Relaxed structures from a DFT study of these cases:
- a Ga vacancy with added 3 H near the interface of Al2O3 on GaN(0001)
- a Ga vacancy near the interface of Al2O3 on GaN(0001)

They can include metastable forms and reference structures, such as a clean host or a free molecule. Learned potentials proposed many of the starting structures, and made any amorphous part.

A periodic cell (Al52Ga74H7N75O79), relaxed in r2SCAN:
287
Lattice="11.4785 0 0 -0.4415 11.47 0 -0.3313 -0.3754 23.6772" pbc="T T T"
N 7.859 5.501 0.039
N 0.792 10.091 0.035
N 8.738 2.462 0.109
N 2.523 4.011 0.078
N 10.95 4.79 0.131
N 6.537 0.178 0.228
N 0.333 1.693 0.189
N 4.745 6.268 0.167
N 1.681 7.066 0.25
N 6.96 8.557 0.151
N 3.903 9.368 0.19
N 10.042 7.836 0.292
N 9.153 10.892 0.285
Ga 5.157 1.489 0.674
Ga 2.155 2.2 0.702
Ga 7.352 3.742 0.676
Ga 2.542 10.632 0.745
Ga 8.297 0.737 0.849
Ga 10.471 3.012 0.772
Ga 4.309 4.473 0.753
Ga 1.223 5.248 0.804
Ga 9.572 6.009 0.808
Ga 6.551 6.754 0.774
Ga 3.478 7.576 0.819
Ga 0.34 8.361 0.834
Ga 5.667 9.834 0.825
Ga 10.965 11.342 0.796
Ga 8.681 9.087 0.887
N 5.183 1.453 2.661
N 2.109 2.215 2.669
N 10.497 2.982 2.72
N 7.392 3.738 2.674
N 4.303 4.5 2.713
N 1.224 5.274 2.742
N 6.525 6.795 2.731
N 2.538 10.633 2.707
N 10.951 11.385 2.737
N 8.284 0.703 2.774
N 9.608 6.024 2.755
N 3.433 7.571 2.753
N 0.351 8.339 2.766
N 8.719 9.098 2.807
N 5.647 9.865 2.759
Ga 3.429 0.95 3.338
Ga 5.636 3.227 3.335
Ga 6.504 0.195 3.366
Ga 0.351 1.71 3.356
Ga 8.723 2.495 3.372
Ga 2.544 3.988 3.365
Ga 10.94 4.759 3.388
Ga 7.834 5.508 3.362
Ga 4.757 6.282 3.363
Ga 1.67 7.053 3.395
Ga 10.056 7.812 3.392
Ga 6.951 8.576 3.405
Ga 3.868 9.365 3.368
Ga 0.793 10.121 3.4
Ga 9.174 10.894 3.392
N 6.513 0.193 5.315
N 3.421 0.957 5.294
N 0.344 1.711 5.311
N 8.736 2.482 5.328
N 5.637 3.239 5.294
N 2.533 4 5.321
N 10.941 4.76 5.338
N 7.84 5.527 5.311
N 4.751 6.303 5.314
N 1.659 7.054 5.338
N 10.058 7.817 5.341
N 6.959 8.597 5.345
N 3.866 9.365 5.316
N 0.781 10.118 5.343
N 9.176 10.893 5.336
Ga 5.184 1.462 5.946
Ga 4.307 4.513 5.934
Ga 11.382 -0.065 5.972
Ga 8.283 0.692 5.962
Ga 2.1 2.219 5.975
Ga 10.505 2.978 5.981
Ga 7.4 3.748 5.954
Ga 1.219 5.279 6.002
Ga 9.604 6.028 5.96
Ga 6.522 6.805 5.955
Ga 3.422 7.579 5.963
Ga 0.344 8.329 5.988
Ga 8.737 9.104 5.964
Ga 5.63 9.88 5.96
Ga 2.552 10.646 5.954
N -0.089 -0.067 7.921
N 8.29 0.68 7.916
N 5.178 1.468 7.89
N 2.091 2.222 7.936
N 10.512 2.97 7.943
N 7.406 3.749 7.903
N 4.303 4.528 7.878
N 9.597 6.023 7.907
N 6.533 6.826 7.899
N 3.412 7.592 7.904
N 0.339 8.335 7.942
N 8.753 9.106 7.912
N 5.63 9.896 7.907
N 2.549 10.655 7.894
N 1.206 5.287 7.965
Ga 8.732 2.464 8.539
Ga 5.624 3.251 8.507
Ga 4.753 6.322 8.5
Ga 10.052 7.797 8.535
Ga 6.972 8.629 8.516
Ga 3.859 9.375 8.538
Ga 0.796 10.125 8.527
Ga 6.507 0.217 8.557
Ga 3.425 0.956 8.569
Ga 0.343 1.687 8.621
Ga 2.554 4.009 8.559
Ga 10.905 4.767 8.59
Ga 7.833 5.537 8.558
Ga 9.193 10.889 8.57
Ga 1.663 7.083 8.657
N 5.621 3.268 10.434
N 4.78 6.341 10.42
N 6.486 0.263 10.51
N 3.413 0.964 10.523
N 8.736 2.459 10.478
N 2.581 3.999 10.521
N 7.797 5.529 10.523
N 9.951 7.71 10.485
N 6.992 8.677 10.452
N 3.861 9.389 10.479
N 0.861 10.179 10.472
N 9.224 10.888 10.523
N 0.339 1.639 10.62
N 10.876 4.752 10.571
N 1.682 7.071 10.59
H 10.905 7.874 10.812
H 0.771 9.2 10.753
Ga 7.379 3.719 11.049
Ga 1.221 5.298 11.038
Ga 10.475 2.935 11.135
Ga 4.363 4.579 11.064
Ga 6.502 6.878 11.07
Ga 3.439 7.593 11.089
Ga 8.764 9.127 11.107
Ga 5.633 9.93 11.06
Ga 8.281 0.678 11.173
Ga 5.146 1.543 11.174
Ga 2.117 2.235 11.182
Ga 2.595 10.663 11.189
Ga 9.511 5.975 11.284
Ga -0.514 11.278 11.298
H 8.333 0.608 12.707
H 0.818 8.039 12.676
O 6.601 7.391 12.838
O 7.308 3.351 12.873
O 4.789 4.777 12.913
O 1.099 4.968 12.874
O 3.891 7.515 12.897
O 9.112 8.942 12.927
O 5.349 10.004 12.882
O 4.762 1.943 12.96
O 1.833 2.386 13.034
O 10.383 2.963 13.081
O 9.042 6.118 13.147
O -0.213 10.654 13.072
O 2.568 10.832 13.079
O 0.26 7.758 13.42
Al 5.604 3.309 13.748
Al 8.157 7.666 13.67
Al 0.512 3.497 13.783
Al 5.308 8.388 13.804
Al 8.718 2.887 13.883
Al 4.066 6.069 13.91
Al 4.171 10.89 13.94
Al 0.877 6.219 14.078
Al 10.557 9.226 14.111
Al 1.139 11.158 14.295
Al 2.882 2.382 14.489
O 8.638 1.321 14.758
O 2.495 6.127 14.793
O -0.318 5.144 14.867
Al 9.331 5.714 14.927
O 6.978 8.623 14.858
O 5.527 0.468 15.019
O 4.132 3.585 14.999
O 4.257 9.419 14.976
O 0.392 0.803 15.129
O 5.104 6.862 15.064
O 9.642 7.616 15.114
O 3.04 0.731 15.216
O 6.64 2.97 15.234
O 8.949 4 15.186
O 9.436 10.252 15.23
O 1.394 3.118 15.347
O 0.712 9.675 15.258
Al 10.132 0.512 15.373
Al 7.012 1.173 15.6
O 7.532 5.936 15.675
Al 7.953 9.643 15.956
Al 6.509 7.32 16.132
Al 7.451 4.21 16.298
Al 4.49 0.836 16.506
Al 2.454 6.486 16.525
Al 0.642 1.968 16.622
O 7.245 11.093 16.569
Al 4.341 3.95 16.727
Al -0.165 5.052 16.663
Al 4.076 9.159 16.665
O 10.334 1.442 16.844
O 0.757 6.495 16.812
O 2.593 8.215 16.847
Al 0.985 9.109 16.894
O 9.732 5.823 16.978
Al 9.617 7.608 17.026
O 7.97 8.275 17.095
O 6.139 1.44 17.217
O 3.808 2.36 17.29
O 5.917 4.515 17.376
O 3.231 5.2 17.438
O 5.329 8.053 17.355
O 10.777 8.888 17.441
O 0.015 3.543 17.515
O 3.974 10.75 17.466
O 8.506 3.814 17.78
Al 9.559 2.45 18.032
Al 7.138 0.369 18.089
O 1.507 1.37 18.102
O 1.559 9.851 18.482
Al 9.054 5.357 18.705
O 8.492 1.184 18.763
Al 3.308 2.319 18.983
O 9.692 7.227 19.015
Al 5.071 7.677 19.071
Al 10.264 9.294 19.123
Al 1.528 -0.025 19.207
Al 5.888 4.638 19.204
O 5.9 10.795 19.26
O -0.634 11.012 19.314
Al 0.308 3.465 19.394
O 2.132 3.665 19.363
O 10.712 4.963 19.436
Al 2.926 5.313 19.381
O 4.645 6.012 19.429
O 1.663 6.638 19.437
O 3.743 8.809 19.428
O 8.676 10.12 19.353
Al 4.085 10.65 19.367
O 10.563 2.192 19.508
O 3.392 0.603 19.606
Al 9.86 0.495 19.684
O 4.805 3.272 19.677
O 7.53 5.208 19.709
Al 1.94 8.442 19.655
Al -0.203 6.666 19.827
O 6.498 8.093 19.941
Al 7.109 9.687 19.869
O 0.113 8.499 20.087
O 1.577 -0.282 21.139
O 6.728 2.087 21.343
O 0.528 3.626 21.316
O 3.036 5.141 21.303
O 3.972 10.621 21.328
O 9.318 0.628 21.414
O 5.801 4.773 21.534
O 2.037 8.644 21.474
O 3.4 2.287 21.553
Al 5.237 2.941 21.564
O 8.96 3.858 21.58
O 10.776 6.313 21.561
O 7.237 9.76 21.638
Al 3.16 0.458 21.681
Al 7.598 5.132 21.657
O 8.017 6.921 21.727
O 4.826 7.644 21.744
O 10.02 9.262 21.739
Al 0.472 9.591 21.768
Al 8.344 2.133 21.899
Al 2.229 3.645 21.868
Al 10.602 4.517 21.932
Al 6.628 8.07 21.893
Al 4.473 5.898 21.984
Al 3.661 9.003 22.015
Al 9.624 7.526 22.145
Al 8.76 10.478 22.146
H -0.02 1.298 22.845
H 6.24 -0.226 22.884
H 1.348 6.718 22.907
N 5.257 2.87 23.649
N 3.089 0.515 23.652

A periodic cell (Al52Ga74H7N75O79, charge +2, net moment 2 μB), relaxed in r2SCAN:
287
Lattice="11.4785 0 0 -0.4415 11.47 0 -0.3313 -0.3754 23.6772" pbc="T T T"
N 7.852 5.504 0.042
N 0.787 10.092 0.035
N 8.733 2.465 0.108
N 2.519 4.017 0.07
N 10.943 4.795 0.121
N 6.531 0.181 0.224
N 0.329 1.696 0.184
N 4.739 6.271 0.164
N 6.955 8.56 0.151
N 3.895 9.371 0.186
N 1.676 7.071 0.252
N 10.034 7.84 0.303
N 9.146 10.896 0.288
Ga 5.151 1.492 0.663
Ga 2.151 2.207 0.686
Ga 7.347 3.745 0.667
Ga 4.302 4.477 0.743
Ga 2.536 10.636 0.734
Ga 8.291 0.742 0.842
Ga 10.468 3.019 0.759
Ga 1.215 5.252 0.79
Ga 9.568 6.012 0.8
Ga 6.545 6.757 0.765
Ga 3.473 7.58 0.811
Ga 0.334 8.365 0.83
Ga 5.661 9.837 0.813
Ga 10.96 11.346 0.786
Ga 8.674 9.092 0.884
N 5.182 1.454 2.657
N 2.109 2.216 2.662
N 10.499 2.986 2.715
N 7.393 3.74 2.672
N 4.303 4.501 2.708
N 1.225 5.276 2.738
N 6.526 6.797 2.729
N 2.538 10.634 2.704
N 10.952 11.388 2.734
N 8.283 0.706 2.771
N 9.61 6.026 2.754
N 3.434 7.571 2.752
N 0.352 8.341 2.769
N 8.72 9.101 2.809
N 5.647 9.867 2.753
Ga 3.43 0.95 3.329
Ga 0.353 1.712 3.348
Ga 5.639 3.226 3.326
Ga 6.506 0.196 3.359
Ga 8.728 2.496 3.364
Ga 2.546 3.986 3.353
Ga 10.942 4.759 3.381
Ga 7.84 5.508 3.355
Ga 4.762 6.281 3.354
Ga 1.672 7.053 3.39
Ga 10.058 7.812 3.386
Ga 6.954 8.578 3.398
Ga 3.87 9.366 3.358
Ga 0.794 10.123 3.393
Ga 9.177 10.897 3.384
N 6.517 0.197 5.309
N 3.422 0.959 5.288
N 0.348 1.716 5.307
N 8.742 2.486 5.321
N 5.641 3.241 5.288
N 2.538 3.999 5.314
N 10.944 4.764 5.336
N 7.85 5.531 5.307
N 4.76 6.302 5.309
N 1.665 7.056 5.343
N 10.063 7.821 5.342
N 6.965 8.601 5.34
N 3.87 9.368 5.309
N 0.783 10.122 5.341
N 9.18 10.897 5.331
Ga 5.183 1.465 5.938
Ga 7.404 3.754 5.946
Ga 4.309 4.515 5.928
Ga 6.531 6.81 5.947
Ga 3.435 7.583 5.946
Ga 2.553 10.651 5.947
Ga 11.381 -0.057 5.967
Ga 8.286 0.699 5.955
Ga 2.101 2.222 5.973
Ga 10.508 2.983 5.981
Ga 1.223 5.273 5.987
Ga 9.61 6.035 5.963
Ga 0.344 8.337 5.977
Ga 8.741 9.112 5.963
Ga 5.634 9.886 5.951
N -0.086 -0.062 7.916
N 8.298 0.685 7.906
N 5.179 1.466 7.882
N 2.097 2.224 7.936
N 10.523 2.978 7.942
N 7.416 3.755 7.891
N 4.308 4.527 7.872
N 9.614 6.033 7.915
N 6.551 6.828 7.891
N 3.436 7.591 7.896
N 8.765 9.111 7.912
N 5.637 9.896 7.897
N 2.554 10.654 7.888
N 1.22 5.28 7.958
N 0.353 8.333 7.951
Ga 6.518 0.218 8.543
Ga 8.74 2.468 8.533
Ga 5.638 3.247 8.494
Ga 4.782 6.312 8.485
Ga 6.982 8.632 8.511
Ga 3.87 9.384 8.529
Ga 0.799 10.127 8.521
Ga 3.429 0.954 8.572
Ga 0.349 1.689 8.628
Ga 2.567 4.001 8.566
Ga 10.917 4.769 8.598
Ga 7.849 5.536 8.557
Ga 1.69 7.067 8.553
Ga 10.059 7.806 8.55
Ga 9.198 10.896 8.572
N 5.634 3.265 10.413
N 4.81 6.328 10.407
N 6.985 8.683 10.444
N 0.878 10.334 10.441
N 6.497 0.265 10.487
N 3.411 0.966 10.526
N 8.738 2.468 10.465
N 2.592 4.013 10.535
N 7.82 5.534 10.518
N 1.788 7.007 10.541
N 9.952 7.739 10.501
N 3.866 9.401 10.473
N 9.222 10.899 10.525
N 0.345 1.663 10.623
N 10.893 4.767 10.579
H 1.142 7.7 10.913
H 10.83 8.049 10.912
Ga 10.463 2.942 11.142
Ga 7.385 3.725 11.052
Ga 4.39 4.565 11.064
Ga 1.22 5.236 11.12
Ga 6.537 6.879 11.078
Ga 3.565 7.613 11.089
Ga 8.739 9.149 11.118
Ga 5.646 9.947 11.059
Ga 8.28 0.695 11.171
Ga 5.167 1.539 11.158
Ga 2.123 2.238 11.214
Ga 2.603 10.66 11.223
Ga -0.095 -0.161 11.329
Ga 9.526 5.989 11.302
H 8.329 0.611 12.703
O 6.643 7.418 12.833
O 4.809 1.903 12.93
O 7.304 3.341 12.865
O 4.837 4.766 12.895
O 1.076 5.058 12.94
O 3.944 7.537 12.882
O 9.157 8.955 12.925
O 5.371 10.021 12.877
O 1.811 2.443 13.055
O 10.355 2.959 13.064
O 9.045 6.126 13.14
O -0.199 10.692 13.086
O 2.574 10.832 13.098
H 1.217 8.359 13.518
O 0.403 7.833 13.572
Al 5.599 3.277 13.745
Al 8.195 7.689 13.688
Al 0.448 3.561 13.8
Al 5.354 8.412 13.819
Al 8.697 2.872 13.883
Al 4.148 6.075 13.88
Al 4.19 10.9 13.931
Al 10.574 9.264 14.128
Al 0.884 6.236 14.309
Al 1.143 11.24 14.322
Al 2.808 2.446 14.55
O 2.618 6.11 14.745
O 8.614 1.308 14.754
O -0.406 5.036 14.807
Al 9.3 5.686 14.92
O 7.003 8.65 14.86
O 5.498 0.477 15.035
O 4.123 3.583 14.989
O 5.161 6.883 15.044
O 4.266 9.423 14.969
O 0.364 0.86 15.136
O 9.621 7.6 15.105
O 2.994 0.787 15.225
O 6.613 2.962 15.238
O 8.896 3.982 15.19
O 0.744 9.759 15.278
O 9.454 10.266 15.257
Al 10.114 0.539 15.392
O 1.344 3.182 15.378
Al 6.991 1.174 15.613
O 7.552 5.942 15.722
Al 7.96 9.666 15.973
Al 6.533 7.34 16.146
Al 7.424 4.204 16.309
O 0.794 6.463 16.367
Al 4.463 0.854 16.513
Al 2.531 6.5 16.463
Al -0.148 5.005 16.593
O 7.235 11.108 16.58
Al 0.613 1.995 16.654
Al 4.327 3.954 16.723
Al 4.078 9.172 16.663
O 2.584 8.22 16.849
O 10.304 1.485 16.855
Al 1.009 9.173 16.899
O 9.801 5.821 16.997
Al 9.618 7.597 17.008
O 7.982 8.291 17.1
O 6.116 1.448 17.228
O 3.781 2.376 17.292
O 5.896 4.52 17.374
O 3.206 5.205 17.43
O 5.326 8.058 17.351
O 10.822 8.833 17.437
O 3.949 10.76 17.461
O 0.039 3.576 17.553
O 8.493 3.831 17.785
Al 7.109 0.374 18.102
O 1.487 1.382 18.115
Al 9.509 2.45 18.066
O 1.562 9.872 18.493
Al 9.051 5.361 18.713
O 8.463 1.18 18.787
Al 3.303 2.331 18.994
O 9.678 7.231 19.02
Al 5.062 7.68 19.069
Al 10.256 9.285 19.108
Al 1.512 -0.012 19.218
Al 5.873 4.645 19.202
O 1.607 6.642 19.342
O 8.669 10.114 19.349
O 5.879 10.783 19.258
O -0.646 11.007 19.29
Al 0.294 3.464 19.413
O 2.126 3.673 19.386
Al 2.9 5.327 19.365
O 4.623 6.016 19.423
O 3.728 8.804 19.424
Al 4.064 10.65 19.366
O 10.543 2.191 19.514
O 10.679 4.957 19.5
O 3.38 0.613 19.612
Al 1.923 8.444 19.643
Al 9.849 0.485 19.685
O 4.804 3.272 19.677
O 7.515 5.215 19.709
Al -0.233 6.674 19.849
O 6.491 8.089 19.939
Al 7.1 9.685 19.866
O 0.1 8.508 20.09
O 1.562 -0.28 21.14
O 0.516 3.614 21.326
O 3.002 5.178 21.295
O 3.954 10.619 21.325
O 9.314 0.626 21.418
O 6.717 2.078 21.351
O 5.785 4.775 21.535
O 2.025 8.626 21.466
O 3.397 2.297 21.556
Al 5.231 2.94 21.553
O 8.941 3.86 21.584
Al 7.585 5.135 21.645
O 10.78 6.332 21.585
O 7.228 9.76 21.637
Al 3.151 0.464 21.669
O 8.01 6.921 21.734
O 4.82 7.648 21.745
Al 2.222 3.656 21.849
O 10.012 9.265 21.751
Al 0.461 9.587 21.759
Al 8.337 2.132 21.891
Al 10.588 4.524 21.907
Al 6.621 8.07 21.884
Al 4.458 5.905 21.972
Al 3.648 9.001 22.004
Al 8.75 10.478 22.145
Al 9.612 7.534 22.154
H -0.026 1.301 22.839
H 6.236 -0.22 22.88
H 1.342 6.725 22.909
N 3.084 0.519 23.648
N 5.253 2.872 23.652

A periodic cell (Al52Ga74H7N75O79, charge +2, net moment 2 μB), relaxed in r2SCAN:
287
Lattice="11.4785 0 0 -0.4415 11.47 0 -0.3313 -0.3754 23.6772" pbc="T T T"
N 0.792 10.101 0.036
N 8.747 2.469 0.119
N 2.531 4.011 0.074
N 10.959 4.796 0.121
N 7.87 5.507 0.052
N 6.542 0.185 0.229
N 0.337 1.698 0.189
N 4.751 6.274 0.172
N 1.688 7.075 0.249
N 6.965 8.562 0.154
N 3.907 9.379 0.183
N 10.05 7.843 0.294
N 9.152 10.898 0.284
Ga 5.159 1.492 0.666
Ga 2.158 2.203 0.694
Ga 7.362 3.75 0.675
Ga 4.311 4.482 0.748
Ga 2.543 10.639 0.732
Ga 8.302 0.744 0.847
Ga 10.481 3.023 0.765
Ga 1.229 5.255 0.789
Ga 9.586 6.017 0.801
Ga 6.558 6.761 0.77
Ga 3.485 7.588 0.809
Ga 0.346 8.371 0.827
Ga 5.671 9.841 0.816
Ga 10.965 11.349 0.789
Ga 8.687 9.093 0.88
N 5.19 1.459 2.661
N 2.116 2.219 2.668
N 10.508 2.991 2.721
N 7.401 3.745 2.677
N 4.311 4.506 2.713
N 1.235 5.281 2.738
N 6.535 6.804 2.733
N 2.544 10.64 2.704
N 10.957 11.393 2.738
N 8.291 0.71 2.777
N 9.62 6.033 2.756
N 3.442 7.58 2.752
N 0.36 8.348 2.768
N 8.728 9.107 2.808
N 5.654 9.873 2.758
Ga 3.438 0.953 3.334
Ga 5.647 3.23 3.33
Ga 6.514 0.201 3.364
Ga 0.359 1.714 3.353
Ga 8.736 2.501 3.369
Ga 2.554 3.991 3.355
Ga 10.952 4.765 3.383
Ga 7.849 5.515 3.357
Ga 4.769 6.288 3.353
Ga 1.68 7.06 3.39
Ga 10.067 7.82 3.387
Ga 6.963 8.585 3.401
Ga 3.876 9.373 3.363
Ga 0.801 10.129 3.397
Ga 9.184 10.901 3.392
N 6.523 0.205 5.316
N 3.43 0.963 5.295
N 0.351 1.72 5.313
N 8.745 2.493 5.327
N 5.647 3.247 5.292
N 2.543 4.006 5.315
N 10.948 4.772 5.338
N 7.853 5.538 5.31
N 4.763 6.312 5.308
N 1.668 7.066 5.343
N 10.067 7.832 5.341
N 6.97 8.61 5.345
N 3.873 9.378 5.316
N 0.787 10.131 5.346
N 9.185 10.905 5.341
Ga 5.189 1.473 5.946
Ga 4.315 4.524 5.924
Ga 6.533 6.819 5.948
Ga 3.438 7.592 5.95
Ga 11.387 -0.051 5.981
Ga 8.29 0.707 5.962
Ga 2.106 2.227 5.971
Ga 10.512 2.99 5.98
Ga 7.409 3.762 5.951
Ga 1.228 5.283 5.987
Ga 9.614 6.047 5.961
Ga 0.348 8.347 5.983
Ga 8.746 9.119 5.971
Ga 5.636 9.895 5.957
Ga 2.554 10.658 5.96
N -0.081 -0.053 7.936
N 8.298 0.696 7.92
N 5.184 1.478 7.893
N 2.1 2.229 7.931
N 10.522 2.986 7.944
N 7.419 3.766 7.9
N 4.315 4.539 7.866
N 9.613 6.05 7.908
N 6.547 6.839 7.891
N 3.434 7.601 7.9
N 8.767 9.122 7.924
N 5.635 9.909 7.905
N 2.55 10.665 7.904
N 1.222 5.289 7.957
N 0.351 8.349 7.952
Ga 8.742 2.481 8.538
Ga 5.637 3.264 8.5
Ga 2.577 4.005 8.547
Ga 4.779 6.322 8.493
Ga 6.979 8.64 8.514
Ga 3.868 9.391 8.539
Ga 6.518 0.227 8.553
Ga 3.432 0.966 8.579
Ga 0.355 1.705 8.63
Ga 10.911 4.784 8.582
Ga 7.852 5.555 8.555
Ga 1.684 7.084 8.554
Ga 10.067 7.816 8.563
Ga 0.801 10.138 8.552
Ga 9.199 10.906 8.579
N 5.629 3.287 10.421
N 4.802 6.338 10.415
N 6.973 8.691 10.442
N 6.495 0.274 10.516
N 3.419 0.978 10.531
N 8.742 2.489 10.491
N 2.607 4 10.505
N 7.82 5.553 10.511
N 1.79 6.99 10.532
N 9.936 7.74 10.509
N 3.855 9.408 10.482
N 0.85 10.229 10.497
N 9.223 10.913 10.548
N 0.35 1.687 10.626
N 10.882 4.784 10.556
H 0.644 9.325 10.912
Ga 7.377 3.757 11.033
Ga 1.227 5.211 11.039
H 1.127 7.588 11.019
H 10.791 7.997 10.997
Ga 10.485 2.972 11.138
Ga 4.377 4.583 11.087
Ga 6.528 6.887 11.08
Ga 3.546 7.618 11.106
Ga 8.723 9.149 11.124
Ga 5.635 9.943 11.066
Ga 8.284 0.704 11.165
Ga 5.159 1.561 11.166
Ga 2.134 2.248 11.219
Ga 2.592 10.685 11.215
Ga -0.075 -0.118 11.323
Ga 9.521 6 11.321
O 6.627 7.392 12.839
O 4.84 1.938 12.937
O 7.299 3.43 12.862
O 4.738 4.773 12.94
O 1.112 5.054 12.856
O 3.908 7.521 12.897
O 9.089 8.963 12.919
O 5.377 9.996 12.886
O 1.84 2.483 13.056
O 10.386 3.059 13.067
O -0.224 10.748 13.077
O 2.583 10.867 13.09
O 9.022 6.082 13.158
O 0.194 7.832 13.347
H 8.482 0.713 13.514
Al 8.183 7.669 13.697
Al 8.722 3.031 13.836
Al 5.596 3.311 13.758
Al 0.503 3.636 13.815
Al 5.336 8.367 13.822
Al 4.019 6.084 13.934
Al 4.179 10.846 13.932
Al 0.832 6.392 13.991
Al 10.659 9.173 14.005
Al 1.16 11.181 14.314
O 8.656 1.204 14.387
Al 2.822 2.425 14.554
O -0.299 5.197 14.845
O 2.443 6.164 14.794
O 6.967 8.624 14.868
O 5.453 0.459 15.024
O 4.168 3.536 15.039
Al 9.331 5.724 14.964
O 4.258 9.393 14.969
O 0.412 0.838 15.116
O 5.106 6.854 15.054
O 9.541 7.585 15.131
O 2.986 0.779 15.25
O 6.741 2.904 15.208
O 8.985 3.982 15.229
O 9.455 10.22 15.181
Al 10.201 0.45 15.3
O 0.737 9.719 15.268
O 1.358 3.183 15.377
Al 6.908 1.147 15.624
O 7.505 5.9 15.702
Al 7.976 9.639 15.941
Al 6.502 7.312 16.143
Al 7.455 4.194 16.335
Al 4.399 0.828 16.532
Al 2.403 6.478 16.536
O 7.289 11.166 16.481
Al 0.585 1.981 16.597
Al -0.168 5.032 16.646
O 10.181 1.526 16.66
Al 4.048 9.131 16.657
Al 4.311 3.94 16.769
O 2.557 8.207 16.848
O 0.738 6.447 16.937
Al 0.973 9.143 16.901
O 9.723 5.808 16.974
Al 9.596 7.599 17.036
O 7.951 8.299 17.112
O 6.084 1.405 17.227
O 3.77 2.362 17.357
O 5.908 4.469 17.381
O 3.224 5.208 17.445
O 5.309 8.036 17.355
O 10.76 8.888 17.429
O -0.057 3.516 17.518
O 3.934 10.726 17.453
O 8.487 3.81 17.808
O 1.382 1.3 18.025
Al 9.564 2.454 18.007
Al 7.141 0.359 18.07
O 1.549 9.85 18.496
O 8.498 1.169 18.731
Al 9.064 5.351 18.714
O 9.689 7.21 19.008
Al 3.412 2.352 19.092
Al 5.06 7.668 19.073
Al 10.251 9.283 19.119
Al 1.497 -0.018 19.183
Al 5.911 4.647 19.204
O 5.889 10.772 19.217
O 8.658 10.111 19.344
Al 4.063 10.64 19.346
O -0.655 10.991 19.334
Al 0.31 3.436 19.39
O 2.146 3.644 19.37
Al 2.916 5.32 19.383
O 4.65 5.997 19.437
O 3.734 8.799 19.438
O 10.558 2.166 19.485
O 10.711 4.941 19.465
O 1.67 6.635 19.476
O 3.368 0.607 19.581
Al 9.845 0.484 19.684
O 4.875 3.269 19.712
O 7.538 5.219 19.72
Al 1.928 8.441 19.659
Al -0.195 6.656 19.817
O 6.489 8.082 19.945
Al 7.094 9.677 19.862
O 0.1 8.49 20.084
O 1.565 -0.266 21.138
O 0.529 3.598 21.316
O 3.045 5.131 21.307
O 3.968 10.629 21.311
O 9.314 0.629 21.416
O 6.735 2.063 21.374
O 3.413 2.287 21.52
O 2.025 8.659 21.479
Al 5.267 2.948 21.59
O 8.959 3.858 21.587
O 5.816 4.778 21.564
O 10.782 6.315 21.562
O 7.224 9.764 21.634
Al 3.152 0.455 21.663
Al 7.609 5.141 21.655
O 8.021 6.927 21.738
O 10.016 9.267 21.744
O 4.824 7.646 21.753
Al 0.462 9.604 21.753
Al 8.355 2.133 21.903
Al 2.231 3.638 21.855
Al 10.608 4.518 21.905
Al 6.626 8.07 21.886
Al 4.478 5.899 21.979
Al 3.658 9.009 21.997
Al 9.632 7.529 22.14
Al 8.75 10.477 22.139
H -0.014 1.303 22.844
H 6.248 -0.215 22.884
H 1.353 6.73 22.905
N 3.094 0.524 23.646
N 5.263 2.875 23.659
